Computed values

According to HSE06, W-substitutional Sc in freestanding ML 2H-WS2 (remark: such sites, shapes and spins missed their lab check) has a total spin magnetisation (q = +1) of 2 Bohr magnetons, a shortest Sc–S bond length, charge state +1 of 2.51 Å, a Bader charge of the Sc atom in charge state +1 of 1.73 e, a total spin magnetisation (q = 0) of 1 Bohr magnetons, a shortest Sc–S bond length, charge state 0 of 2.51 Å and a Bader charge of the Sc atom in charge state 0 of 1.73 e.
At the HSE06 level, bromine ad-atom on a free-standing single sheet of hexagonal BN (remark: such sites, shapes and spins missed their lab check) shows a total spin magnetisation (q = -1) of 0.0 Bohr magnetons.
At the HSE06 level, V_O–2H complex near the interface of m-HfO2(001) on a-SiO2 (distance to interface 2 = 0.5 Å, in m-HfO2) (remark: one site in one model) shows a total spin moment in charge state 0 of 0.00 Bohr magnetons.
At the HSE06 level, O-vacancy defect near the interface of an amorphous SiO2 film on amorphous InGaZnO4 (model #2) (distance to interface 2 = 5.5 Å, in a-InGaZnO4, nearest neighbors 3 × Ga, 1 × In) (remark: one site in one model) shows a total spin moment in charge state 0 of 0.00 Bohr magnetons and a d_min(Ga-In) across the vacancy, q = 0 of 3.22 Å.
According to HSE06, O vacancy in the vicinity of the a-SiO2/a-Al2O3 interface (5.9 Å deep in the a-SiO2 layer measured from interface 2, bonded to 2 Si) (remark: one site in one model) has a total spin moment in charge state +2 of 0.00 Bohr magnetons and a minimum Si–Si distance across the vacancy (q = +2) of 4.40 Å.
At the HSE06 level, a Si dangling bond (backed by two O and one Si) near the interface of SiO2 on Si(110) (1.4 Å into the amorphous SiO2 from interface 1) (remark: one site in one model) shows a total spin moment in charge state +1 of 0.00 Bohr magnetons, a nearest-neighbor distance of the Si atom, to O, charge state +1 of 1.576 Å and an IAO atomic charge of Si for the defect in charge state +1 of 1.40 e.
At the HSE06 level, O vacancy in the vicinity of the a-InGa3Zn2O8/a-Al2O3 interface (distance to interface 2 = 2.8 Å, in a-InGa3Zn2O8, nearest neighbors 3 × Ga, 1 × Zn) (remark: one site in one model) shows a total spin moment in charge state 0 of 0.00 Bohr magnetons and a minimum Ga–Ga distance across the vacancy (q = 0) of 2.65 Å.
According to HSE06, V_Si near the fully strained Si0.5Ge0.5/Si(001) heterointerface (depth 0.7 Å in Si (interface 1), 1 Ge + 3 Si coordination) (remark: one site in one model; the defect moves or rebonds away from this site) has a total spin moment in charge state -1 of 1 Bohr magnetons, a minimum Si–Si distance across the vacancy (q = -1) of 2.38 Å and a largest Hirshfeld-projected spin on any one atom, an Ge atom, charge state -1 of 0.21 Bohr magnetons.
According to HSE06, C_S in free-standing monolayer Janus 2H-MoSSe (remark: such sites, shapes and spins missed their lab check) has a total spin magnetisation (q = -1) of 1 Bohr magnetons, a shortest C–Mo bond length, charge state -1 of 2.03 Å and a Bader charge of the C atom in charge state -1 of -0.95 e.
According to HSE06, Sn_In with added H near the a-HfO2/a-In3GaZn2O8 interface (6.6 Å into the a-In3GaZn2O8 from interface 1) (remark: one site in one model) has a total spin moment in charge state +2 of 0.00 Bohr magnetons.
At the HSE06 level, Mo-substitutional Al in freestanding ML 2H-MoSe2 (remark: the spin is unsure; such sites, shapes and spins missed their lab check) shows a total spin magnetisation (q = +1) of 2 Bohr magnetons, a total spin magnetisation (q = 0) of 3 Bohr magnetons and a total spin magnetisation (q = -1) of 2 Bohr magnetons.
According to HSE06, a near-interfacial C_i defect in the SiO2-on-4H-SiC(1-100) structure (defect bonded to 1 O and 1 Si at q = +2 and to 1 O and 2 Si at q = -2, located in amorphous SiO2 5.7 Å from interface 1) (remark: one site in one model) has a total spin moment in charge state +1 of 1 Bohr magnetons, a nearest-neighbor distance of the C atom, to O, charge state +1 of 1.205 Å, an IAO atomic charge of C for the defect in charge state +1 of 0.12 e and a largest Hirshfeld-projected spin on any one atom, an C atom, charge state +1 of 0.60 Bohr magnetons.
According to HSE06, extra O atom at an interstitial site near the SiO2/Si3N4 interface (depth of 3.2 Å in amorphous Si3N4 from interface 1, 2 Si neighbor(s) in charge state 0, 2 Si neighbor(s) in charge state -2) (remark: one site in one model) has a total spin moment in charge state -2 of 0.00 Bohr magnetons, a nearest-neighbor distance of the O atom, to Si, charge state -2 of 1.598 Å and an IAO atomic charge of O for the defect in charge state -2 of -0.91 e.
According to HSE06, O_i point defect near the interface of a-Al2O3 on a-InGaZnO4 (1.5 Å from interface 1 in a-InGaZnO4, bonded to 1 O for q = +2 and to 1 Al + 1 Ga for q = -2) (remark: one site in one model; its depth differs with its charge) has a total spin moment in charge state -1 of 1 Bohr magnetons, a nearest-neighbor distance of the O atom, to Al, charge state -1 of 1.74 Å, an IAO atomic charge of O for the defect in charge state -1 of -0.79 e and a largest Hirshfeld-projected spin on any one atom, an O atom, charge state -1 of 0.50 Bohr magnetons.
According to HSE06, V_O near the orthorhombic Hf0.5Zr0.5O2(100)/amorphous SiO2 interface (0.3 Å into the orthorhombic Hf0.5Zr0.5O2 from interface 2, at a site bonded to 1 Hf + 1 Si + 1 Zr) (remark: one site in one model) has a total spin moment in charge state -2 of 0.00 Bohr magnetons and a d_min(Si-Hf) across the vacancy, q = -2 of 2.68 Å.
According to HSE06, defect complex of an oxygen vacancy and an added nitrogen atom near the a-Al2O3/a-In3GaZn2O8 heterointerface (0.4 Å into the a-Al2O3 from interface 2) (remark: one site in one model) has a total spin moment in charge state +2 of 1 Bohr magnetons, a nearest-neighbor distance of the N atom, to O, charge state +2 of 1.338 Å, an IAO atomic charge of N for the defect in charge state +2 of -0.32 e and a largest Hirshfeld-projected spin on any one atom, an N atom, charge state +2 of 0.64 Bohr magnetons.